Simulation summary

Ga₂AlAs₃ (gallium aluminum arsenide) (Imm2) was studied in DFT (PBE), where its maximum distance from Ga to its first-shell neighbors equals 2.491 Å.
Zn₂GaAl₃O₈ (zinc gallium aluminum oxide) (Cm) (-3% biaxial strain in the (010) plane) was studied in DFT-LDA, where its maximum distance from Ga to its first-shell neighbors equals 1.955 Å and its out-of-plane strain normal to (010) equals 3.415 %.